DFT results

formula; system; functional; remark; result
α-AlF₃(01-12), six-coordinated site; "ligand transfer F* + SiCl4 → Cl* + SiFCl3, which hands Cl to a top Al atom (originally bonded to 6 F; already with 1 Cl in place of as many F), 1.92 nm² cell"; transition-state theory on RPBE//r²SCAN+rVV10; "r2SCAN+rVV10 missed its lab check on barriers; the products lie above the transition state"; "common logarithm of the reaction frequency per free site in s⁻¹ at 150 °C, gas supplied at 1 Torr -29.4; common logarithm of the reaction frequency per free site in s⁻¹ at 250 °C, gas supplied at 1 Torr -23.7; common logarithm of the reaction frequency per free site in s⁻¹ at 350 °C, gas supplied at 1 Torr -19.7"
bare Pt(111); one impact of a neutral 14.3 eV Xe atom, incident at 45° from the normal, on a line that passes 1.30 Å from Pt at the top and 0.93 Å from Pt at the top, slab at 0 K, depths below the host's highest atom, negative above it; r²SCAN molecular dynamics; one trajectory, not a mean; "depth z of the projectile 1.3 fs into the simulation -4.37 Å; depth z of the projectile 16.5 fs into the simulation -3.87 Å; depth z of the projectile 30.6 fs into the simulation -3.41 Å; depth z of the projectile 44.8 fs into the simulation -2.95 Å; depth z of the projectile 59 fs into the simulation -2.49 Å; depth z of the projectile 73.6 fs into the simulation -2.05 Å"
a-InGaZnO₄ functionalized with OH at 6.9 groups/nm²; Mo atom (bonded to 2 O and 2 Cl, and to 2 O of the surface) of intact adsorbed MoO2Cl2, coverage 0.86 per nm²; PBEsol ΔSCF on r²SCAN+rVV10 geometries; "its lab check passed, but had no case like this; one small patch, and a learned potential made the glass; the surface is metastable, as it has a lower form; partly dissociated, with a bond stretched by over 18%; its calibration, in a metal, may not carry over; at best metastable, as a reacted form is lower; a bond of the surface opens; less sure, as electrons probably drifted into a level that the hole pulls down; functionals disagree widely; less sure for a transition metal in a compound"; Mo 3d5/2 BE (vs. E_vac of the adsorbate-free surface, one-point calibration to experiment) 236.58 eV
clean Cu(100); tetrakis(ethylmethylamido)hafnium adsorbed, 1.01 nm² cell; transition-state theory on r²SCAN+rVV10; crowded by its periodic images; "Arrhenius Ea for molecular desorption at 250 °C 2.16 eV; base-10 logarithm of the Arrhenius A factor for non-dissociative desorption in s⁻¹ at 250 °C 22.7; log10 k_des (k_des in s⁻¹) for desorption of the intact molecule at 150 °C -3.0; log10 k_des (k_des in s⁻¹) for desorption of the intact molecule at 250 °C 1.9; log10 k_des (k_des in s⁻¹) for desorption of the intact molecule at 350 °C 5.2; log10 k_des (k_des in s⁻¹) for desorption of the intact molecule at 450 °C 7.6"
aqueous equilibrium [ReO3(OH)(H2O)] + Cl⁻ + H⁺ ⇌ [ReO3Cl(H2O)2]; -; DLPNO-CCSD(T)/CBS//B3LYP-D4 plus ωB97M-V/SMD solvation with no outer waters and a literature proton hydration energy; not checked against measurements, and ωB97M-V/SMD's mean absolute error on binding constants is 8.1 log units; log K at 25 °C 3.6
the gas-phase dissociative electron attachment e⁻ + HI → I + H⁻; -; CCSD(T)//ωB97X-D3(BJ); not checked against measurements; thermochemical threshold at 0 K 2.24 eV
atomic Ir adsorbed on Ir(211); -; rev-vdW-DF2; -; shortest Ir(adsorbate)–Ir(surface) bond length 2.54 Å
CH₃CHCH* → CH₃CCH* + H* on the Si-terminated tetragonal MoSi₂(112) surface; -; rev-vdW-DF2; not checked against measurements; reaction energy for separately adsorbed reactants and products -0.01 eV
Cd-doped wurtzite ZnO with Cd on 4.17% of cation sites; stress-free, one quasi-random Zn46Cd2O48 cell, uniform polarization reversal through the layered hexagonal structure; PBEsol; "the same calculation in r2SCAN+rVV10 missed its lab check; real films switch at far lower fields"; "theoretical intrinsic coercivity from the steepest slope of the polarization-reversal path, forward 19.0 MV/cm; intrinsic Ec from the steepest slope of the path (backward) 19.0 MV/cm"
monoclinic hafnium oxide; fluorine atom occupying an oxygen lattice site (F_O), charge -1, at a 3-fold site of O, C1 symmetry; HSE06 at r²SCAN's lattice; -; mean F–Hf distance (defect F to 2 Hf neighbours) 2.210 Å
Zr-substituted wurtzite Al₀.₇₅Sc₀.₂₅N (cation-site fraction 6.25%) with compensating cation vacancies (cation-site fraction 2.08%); (0001) film at -1% biaxial strain, one quasi-random Al32Sc12Zr3N48 cell, single domain; PBEsol; not checked against measurements; "C11 293 GPa; C12 157 GPa; C13 127 GPa; C33 208 GPa; C44 93 GPa"
gaseous Co(MeCp)(CO)2; name: dicarbonyl(methylcyclopentadienyl)cobalt; ωB97M-V//ωB97X-D3(BJ); -; cation relaxation energy (E_relaxed − E_neutral geometry) -0.51 eV